DFT results

crystal  symmetry  theory  formation energy [eV/atom]
rhombohedral Ba₂MgH₆  R3̄m  r2SCAN+rVV10  -0.59
orthorhombic MoIr₂  Cmcm  r2SCAN meta-GGA  -0.35
rhombohedral V₃Fe₃Si₂  R32  r2SCAN meta-GGA  -0.29
cubic LiCoGe₂  Fm3̄m  r2SCAN meta-GGA  -0.04